{"formula": "hydroxylated α-quartz SiO2(10-10) with 7.6 vicinal silanols nm⁻²", "case": "etch step (*O)3SiF + HF(g) → (*O)2SiF2 + *OH (HF breaking the Si-O back bond), 1.31 nm² cell", "xc": "transition-state theory on r2SCAN+rVV10", "remark": "this method missed its lab check on barriers; a lower path may exist", "log10 of the elementary-step rate per free surface site in s⁻¹ from the gas at p = 1 Torr and T = 250 °C": -7.7, "log10 of the elementary-step rate per free surface site in s⁻¹ from the gas at p = 1 Torr and T = 600 °C": -3.7, "base-10 logarithm of the first-order rate constant in s⁻¹ for reaction of the adsorbed reactant at 25 °C": -16.6, "base-10 logarithm of the first-order rate constant in s⁻¹ for reaction of the adsorbed reactant at 250 °C": -4.2, "base-10 logarithm of the first-order rate constant in s⁻¹ for reaction of the adsorbed reactant at 600 °C": 2.3}
{"formula": "clean 2×2 adatom–rest-atom reconstructed Si(111)", "case": "etch step CH2F2(g) → CH2F (on 1 Si) + F (on 1 Si) (CH2F2 breaking its C-F bond), 1.54 nm² cell", "xc": "transition-state theory on RPBE//r2SCAN+rVV10", "remark": "not checked against measurements", "log10 of the gas-surface reaction rate per open site in s⁻¹ at 1 Torr and 25 °C, gas phase as the initial state": -13.8, "log10 of the gas-surface reaction rate per open site in s⁻¹ at 1 Torr and 250 °C, gas phase as the initial state": -7.1, "log10 of the gas-surface reaction rate per open site in s⁻¹ at 1 Torr and 600 °C, gas phase as the initial state": -3.3}